DFT results

r²SCAN gives MgMo3N6V (P-6c2) an enthalpy of formation of -0.9 eV per atom.
GGA-PBEsol predicts that As6Co5FeGa6O18Sr12 (C222) has a mean atomic volume of 15 Å³/atom.
HSE gives As2O7SrTl2 (R-3m) a theoretical minimum direct band gap of 5.01 eV.
r²SCAN gives YFe10Ge2 (I4/mmm) a K0 of 125 GPa.
r²SCAN predicts that Fe3O6Sr2Te (I-42m) has a maximum local moment m_max of 3.55 Bohr magnetons, a magnetisation μ0M of 0.00 T and an energy gain of the FM state over the most stable alternative spin configuration of -440 meV per magnetic atom.
r2SCAN+rVV10 gives Ge3Se4 (C2/m) a mean atomic volume of 27 Å³/atom.
r2SCAN+rVV10 gives As5SY6 (P3_112) a magnetic moment of 0.0 μB per atom.
r²SCAN gives Ag3VO4 (P-43n) a theoretical minimum direct band gap of 1.24 eV.
r²SCAN gives Fe3Mn4 (I4/mmm) an enthalpy of formation of 0.0 eV per atom.
r²SCAN predicts that Ca2La2O5 (P-3) has a theoretical density of 5.15 g/cc, an energy relative to competing phases of 54 meV per atom and a cohesive energy per atom of 6.34 eV per atom.
the RPA on formation and cohesion (on r2SCAN's orbitals) predicts that B6S (Pbcm) has a cohesive energy in the random-phase approximation of 5.49 eV per atom and an energy of formation from the elements within the RPA of -0.31 eV per atom.
HSEsol gives double perovskite Cs2AgInF6 (Fm-3m) a theoretical minimum direct band gap of 4.05 eV, a theoretical density of 5.50 g/cc and an energy relative to competing phases of -26 meV per atom.